{"formula": "hexagonal CuPtBa₂Sb₂", "sg": "P6̄m2", "xc": "DFT-PBEsol", "remark": "doubtful", "density of states within about 0.4 eV of the Fermi level [states/eV per atom]": 0.394}
{"formula": "TaNb2ReS8", "sg": "Imm2", "xc": "rev-vdW-DF2", "density of states within about 0.4 eV of the Fermi level [states/eV per atom]": 0.391}
{"formula": "monoclinic HgCu₂GeSe₃Te", "sg": "Cm", "case": "Sb substitutional on Ge, substituted fraction x = 1/4", "xc": "DFT-PBEsol", "density of states within about 0.4 eV of the Fermi level [states/eV per atom]": 0.185}
{"formula": "Ag7Sn", "sg": "Fm-3m", "case": "Pb substituting for Sn, 1 in 4", "xc": "mBEEF", "remark": "doubtful", "density of states within about 0.4 eV of the Fermi level [states/eV per atom]": 0.286}
{"formula": "rhombohedral Ge₂SiC", "sg": "R3m", "case": "neutral Si on the C site, 28 atoms/cell", "xc": "r2SCAN+rVV10", "density of states within about 0.4 eV of the Fermi level [states/eV per atom]": 0.091}
{"formula": "monoclinic Sc₃AsTe", "sg": "P2₁/m", "case": "Bi substitutional on Sc (12-fold site), substituted fraction x = 1/18", "xc": "HSE03", "density of states within about 0.4 eV of the Fermi level [states/eV per atom]": 0.572}
{"formula": "orthorhombic In₄NP₂As", "sg": "Pmm2", "xc": "BLYP", "density of states within about 0.4 eV of the Fermi level [states/eV per atom]": 0.041}
{"formula": "hexagonal In₃Ag₂Au₃", "sg": "P6₃/mcm", "xc": "WC", "density of states within about 0.4 eV of the Fermi level [states/eV per atom]": 0.283}
{"formula": "Nb2AlSb3", "sg": "P-4m2", "case": "neutral He interstitial, 24-atom cell", "xc": "DFT (LDA)", "density of states within about 0.4 eV of the Fermi level [states/eV per atom]": 0.295}
{"formula": "cubic PdPtFe₄", "sg": "F4̄3m", "xc": "DFT-PBEsol", "density of states within about 0.4 eV of the Fermi level [states/eV per atom]": 0.865, "spin polarisation near the Fermi level [%]": -6.48, "shear modulus (Hill average) [GPa]": 100.9, "Young's modulus (Hill average) [GPa]": 261.6, "elastic constant C11 [GPa]": 323.1, "elastic constant C12 [GPa]": 158.8}
{"formula": "tetragonal Pt₈Ti", "sg": "I4/mmm", "case": "Au substitutional on Ti, 12.5% Au substitution", "xc": "DFT-PBEsol", "density of states within about 0.4 eV of the Fermi level [states/eV per atom]": 0.901}
{"formula": "triclinic Sn₃IrCa₃", "sg": "P1̄", "case": "neutral vacant Ca site (8-fold site), 28 atoms/cell", "xc": "DFT-PBEsol", "density of states within about 0.4 eV of the Fermi level [states/eV per atom]": 0.505}
{"formula": "rhombohedral Zr₂Mg₃", "sg": "R3̄m", "xc": "DFT-r2SCAN", "density of states within about 0.4 eV of the Fermi level [states/eV per atom]": 0.712}
{"formula": "monoclinic Bi₄Rh", "sg": "C2/m", "case": "neutral N in an interstitial position, 30 atoms/cell", "xc": "optB86b-vdW", "density of states within about 0.4 eV of the Fermi level [states/eV per atom]": 0.518}
{"formula": "HfTi2SnS8", "sg": "C2/m", "xc": "BEEF-vdW", "density of states within about 0.4 eV of the Fermi level [states/eV per atom]": 0.184}
{"formula": "rhombohedral CoLa", "sg": "R3̄m", "xc": "DFT-HSE06", "density of states within about 0.4 eV of the Fermi level [states/eV per atom]": 0.769}
{"formula": "trigonal Zn₂Au₂YMg", "sg": "P3̄m1", "case": "Cd substitutional on Zn, substituted fraction x = 1/12", "xc": "DFT-PBEsol", "density of states within about 0.4 eV of the Fermi level [states/eV per atom]": 0.448}
{"formula": "tetragonal RuMoVTa", "sg": "P4mm", "xc": "DFT-PBEsol", "remark": "doubtful: the average over energy may be far from the value at the Fermi level itself, and can even change the other way", "density of states within about 0.4 eV of the Fermi level [states/eV per atom]": 0.613}
{"formula": "orthorhombic Al₄RuTaTi₂", "sg": "Pmm2", "case": "vanadium substitutional on Ta, substituted fraction x = 1/4", "xc": "DFT-r2SCAN", "density of states within about 0.4 eV of the Fermi level [states/eV per atom]": 0.641}
{"formula": "tetragonal Al₂CuNiIr₂Ti₂", "sg": "P4̄m2", "xc": "DFT-r2SCAN", "density of states within about 0.4 eV of the Fermi level [states/eV per atom]": 0.668}
{"formula": "monoclinic La₄SbP₂Se", "sg": "P2/m", "case": "neutral P on the Sb site, 32 atoms/cell", "xc": "DFT-PBEsol", "density of states within about 0.4 eV of the Fermi level [states/eV per atom]": 0.308}
{"formula": "tetragonal AlGaCu", "sg": "P4/nmm", "xc": "HSE03", "density of states within about 0.4 eV of the Fermi level [states/eV per atom]": 0.245}
{"formula": "monoclinic Ag₆Ca₅Sr", "sg": "P2/m", "xc": "DFT-PBEsol", "density of states within about 0.4 eV of the Fermi level [states/eV per atom]": 0.672}
{"formula": "tetragonal GaIrY₂", "sg": "P4/mmm", "case": "neutral N in an interstitial position, 32 atoms/cell", "xc": "TM", "density of states within about 0.4 eV of the Fermi level [states/eV per atom]": 0.475}